DFT results

[HSE] In2GaP2As in P-3m1, neutral In-on-P antisite (In(P)), relative to the pure elements, supercell of 24 atoms (remark: doubtful: it includes the strain energy of another functional's geometry): formation energy E_f = 0.30 eV
[rVV10] V2NbMoS8 in Imm2, Cd atom occupying a vanadium lattice site (Cd(V)), 1-in-4 replacement: energy of substitution = 4.00 eV
[WC] Ge2Si3(0 0 1) surface in C2/c, film thickness: 15.5 Å, termination: H: conduction band minimum below the vacuum level = 3.65 eV
[vdW-DF3-opt1] BeP2 in C2/c, Au substituting for P (site 4 of 5), 1 in 32 (remark: doubtful: it includes the strain energy of another functional's geometry): energy of substitution = 1.48 eV
[r²SCAN] TiTa5Al2C4 in P-3m1, Zr atom occupying a Ta lattice site (Zr(Ta)) (site 2 of 3), 1-in-20 replacement: energy of substitution = -0.27 eV
[HSE] CdHg2Se2Te(1 0 0) surface in Cmc21, slab thickness = 19.8 Å: theoretical bandgap energy = 1.05 eV
[HSEsol] VTa4NbC6 in P3m1, Mn atom occupying a vanadium lattice site (Mn(V)), 1-in-4 replacement: density of states N(E) averaged over approximately EF ± 0.4 eV = 0.271 states/eV per atom, spin polarization around the Fermi energy = 2.27 %, net spin magnetic moment per cell = 6.073 μ_B, largest atomic spin magnetic moment = 3.344 μ_B
[HSE] yttrium hexaboride in Pm-3m, Cl atom occupying a B lattice site (Cl(B)), 1-in-24 replacement (remark: doubtful): energy of substitution = 4.53 eV
[PET-OMat-S (machine-learned potential)] ScTaFe4 in F-43m, neutral Fe-on-Sc antisite (Fe(Sc)), relative to the pure elements, supercell of 24 atoms: formation energy E_f = 0.94 eV
[GGA-PBEsol] scheelite-type YVO4 in I41/a, W substituting for V, 1 in 4: net spin magnetic moment per cell = 1 μ_B, largest atomic spin magnetic moment = 0.241 μ_B
[r²SCAN] InGaAl2B2Sb6 in C2: average volume per atom = 26.2 Å^3/atom
[GGA-PBEsol] HfTi2SiO8 in Cmm2: theoretical widest band gap in the vicinity of the Fermi level = 1.702 eV, theoretical HOMO-LUMO energy gap ΔEHL = 1.702 eV
[MACE-MPA-0 (machine-learned potential)] BaAuO2 in P63/mmc: wavenumber of the lowest-lying optical phonon at the Brillouin zone centre (negative if imaginary) = 28.25 1/cm
[r²SCAN] V5Al2C3 in R-3m, neutral C vacancy (Vac(C)) (site 2 of 2), 40-atom simulation cell: mean radial shift ⟨Δr⟩ of the defect's first neighbours (negative if inward) = 0.021 angstrom, maximum atomic displacement in the host lattice = 0.059 angstrom
[rev-vdW-DF2] Hf4S4TeSe3, nanosheet: VBM depth below vacuum = 5.72 eV
[r²SCAN] Ni4Zn(1 1 0) surface in I4/m, slab thickness = 7.8 Å (remark: doubtful): E_surf = 2.64 J m⁻²
[r²SCAN] Hf2TaSe4Te2 in P3m1: density of states N(E) averaged over approximately EF ± 0.4 eV = 0.309 states/eV per atom
[rVV10] HfSeH2 in R-3m, nanosheet, layer count 2: VBM depth below vacuum = 5.64 eV
[r²SCAN] Ti4NbN4 in I4/m: unit-cell parameter a = 6.707 angstrom, c-axis lattice parameter = 4.264 angstrom, calculated density = 5.894 g/cm3, mean distance to the closest neighbouring atom = 2.077 angstrom, minimum nearest-neighbour distance = 2.066 angstrom
[LDA] Mg2Zn4SeTe5 in P3m1, neutral Te vacancy (V(Te)) (site 4 of 5), relative to the pure elements, supercell of 36 atoms (remark: doubtful: it includes the strain energy of another functional's geometry): formation energy E_f = 3.96 eV
[GFN1-xTB (tight binding)] Nb4WSe10 in Cm, neutral Se vacancy (V(Se)) (site 3 of 10), 45-atom simulation cell (remark: doubtful: it relaxed to a cell whose proportions differ from the given one's by over 8%): density of states N(E) averaged over approximately EF ± 0.4 eV = 0.938 states/eV per atom
[r²SCAN+SOC] W5Ag2 in C2/m, (110) surface, 4.4 Å film (remark: doubtful: it includes the strain energy of another functional's geometry): E_surf = 2.80 J m⁻²
[GGA-PBEsol] A15 Ta3Au in Pm-3n, vanadium atom occupying a Ta lattice site, 1-in-24 replacement: density of states N(E) averaged over approximately EF ± 0.4 eV = 1.100 states/eV per atom, spin polarization around the Fermi energy = 1.63 %, net spin magnetic moment per cell = 2.035 μ_B, largest atomic spin magnetic moment = 0.652 μ_B
[optPBE-vdW] Mn2FeAs in F-43m: theoretical bandgap energy = 0.00 eV